DFT results

formula; symmetry; case; functional; ionization potential [eV]
HfO2 (hafnium oxide); #31; (010)-oriented surface, 10.2 Å film; PBEsol; 7.9
In4AlN2As3; #160; (11-20)-oriented surface, 5.9 Å film; HSE06; 5.4